DFT results

Q: What does PBE+D3(BJ) give for Hf2SSe3 (space group P-3m1) (+2% biaxial strain in the (0001) plane)?
A: The strain energy Es is 8.157 meV atom⁻¹ and the mean in-plane stress σ∥ (positive = tensile) is 2.748 GPa.

Q: What does PBEsol give for Ge2ZrSnO6 (space group R3m) (+2% biaxial strain in the (10-10) plane, other dimensions held)?
A: The strain energy Es is 8.089 meV atom⁻¹ and the mean in-plane stress σ∥ (positive = tensile) is 4.745 GPa.

Task: estimate the PBEsol result for HgZnTe2 (space group R3m) (+3% biaxial strain in the (0001) plane).
Answer: strain energy Es 13.41 meV atom⁻¹ and mean in-plane stress σ∥ (positive = tensile) 2.265 GPa

Q: What does PET-OMat-S (machine-learned potential) give for Sc₅In₂N₇ (space group C2/m, #12) ((001) in-plane biaxial strain of -0.75%)?
A: The strain energy Es is 1.725 meV atom⁻¹ and the mean in-plane stress σ∥ (positive = tensile) is -3.111 GPa.

Q: What does MACE-MPA-0 (machine-learned potential) give for MgZn₅O₆ (space group Cm, #8) (-2% uniaxial strain parallel to [100])?
A: The strain energy Es is 1.749 meV atom⁻¹ and the axial stress under uniaxial loading (tensile positive) is -2.242 GPa.

Task: estimate the PBEsol result for LiBaP (space group P6̄2m, #189) ((0001) in-plane biaxial strain of +1.6%).
Answer: strain energy Es 2.302 meV atom⁻¹ and mean in-plane stress σ∥ (positive = tensile) 0.911 GPa

Task: estimate the PBEsol result for ordered Sc₀.₅Ga₀.₅N (space group P3m1, #156) (+4.5% (112̄0) biaxial strain, out-of-plane dimension fixed).
Answer: strain energy Es 51.08 meV atom⁻¹ and mean in-plane stress σ∥ (positive = tensile) 13.26 GPa

Q: What does PBE give for GeSiN₂O (space group Cm, #8) (-1% uniaxial strain parallel to [100])?
A: The strain energy Es is 0.860 meV atom⁻¹ and the axial stress under uniaxial loading (tensile positive) is -1.860 GPa.